Compound & Symmetry & Case & experimental value & Functional & Remark & Result \\
\hline
TaPt intermetallic & P4/nmm, tetragonal & biaxial ε_∥ = +1.5%, (100) plane & unstrained TaPt (phase not stated): band gap = 0 eV (a metal, no gap) & HSE06 & - & calculated electronic band gap 0.0 eV \\
cesium rubidium aluminum fluoride Cs₂RbAlF₆ & Fm3̄m, cubic & - & - & vdW-DF & - & formation enthalpy -3.6 eV/atom \\
ordered Cs₀.₅K₀.₅NaTe & P4mm, tetragonal & biaxial ε_∥ = +1.2%, (110) plane & - & HSE06 & - & out-of-plane strain normal to (110) -0.835 % \\
Cs2TeS2 & Cmc21 & - & - & PBEsol & - & transverse sound velocity v_t of the polycrystalline aggregate 1.477 km/s; elastic Debye temperature θ_D 150.4 K \\
AuSnSb & F-43m & - & - & HSE06 & - & mean atomic volume 26 Å³ per atom \\
lutetium scandium nitride LuSc₅N₆ & P3̄m1, trigonal & - & - & PBEsol & - & average DOS within approximately ±0.4 eV of the Fermi level 0.045 states/eV per atom; arithmetic mean of the Voigt and Reuss shear moduli 162.3 GPa; modulus of elasticity (Hill average) 386.1 GPa; C11 424.7 GPa; C12 100.3 GPa; C13 97.11 GPa \\
ordered SrZr₀.₅Ti₀.₅O₃ & C2/m, monoclinic & - & - & PBEsol & - & bulk elastic modulus 170 GPa \\
LuMgNO & P4/mmm, tetragonal & same cell size and shape as MgScNO & - & HSE12s & - & calculated electronic band gap 1.8 eV \\
indium gallium phosphide In₂GaP₃ & I4̄m2, tetragonal & pressure: 4 GPa & - & optB88-vdW & - & calculated electronic band gap 0.9 eV \\
Ca2Co3Cu & R-3m & - & - & r2SCAN & - & calculated electronic band gap 0.0 eV \\
magnesium cadmium oxide Mg₂CdO₃ & P3̄m1, trigonal & biaxial ε_∥ = +1.6%, (101̄0) plane & - & HSE06 & - & calculated electronic band gap 3.3 eV \\
silver gallium telluride AgGaTe₂ & I4̄2d, tetragonal & - & formation enthalpy = -140.2 kJ/mol & SOGGA & - & formation enthalpy -0.2 eV/atom \\
barium copper gold fluoride BaCuAuF₆ & C2, monoclinic & - & - & SevenNet-0 (machine-learned potential) & - & lowest Γ-point phonon frequency excluding acoustic modes (imaginary reported as negative) 58.04 cm^-1 \\
sodium lithium hafnium oxide Na₂Li₂HfO₄ & C2/m, monoclinic & - & - & r²SCAN+D3(BJ)-ATM & doubtful & hole effective mass (harmonic mean over directions) 1.412 m_e \\
MnCoPtNi intermetallic & Pmmm, orthorhombic & (001) in-plane biaxial strain of +1.5%, no out-of-plane cell relaxation & - & MVS & - & average DOS within approximately ±0.2 eV of the Fermi level 0.936 states/eV per atom; mean magnitude of the group velocity on the Fermi surface 3.211 10⁵ m/s; spin polarization around the Fermi energy -66.99 %; highest spin moment of any atom 3.719 μB \\
V₃Al intermetallic & Pm3̄n, cubic & +0.75% [110] uniaxial strain & - & r2SCAN & - & average DOS within approximately ±0.2 eV of the Fermi level 1.482 states/eV per atom; highest spin moment of any atom 0.000 μB; strain energy E_s 6.052 meV per atom; uniaxial tensile stress (negative in compression) -0.425 GPa \\